Pr2Mn2O3Se2 (I4/mmm, No. 139), absolute temperature 300 K by DFT-r2SCAN => lattice thermal conductivity within one 100 nm grain (a) 2.6 W/(m K), lattice thermal conductivity within one 100 nm grain (b) 2.6 W/(m K), lattice thermal conductivity within one 100 nm grain (c) 0.56 W/(m K)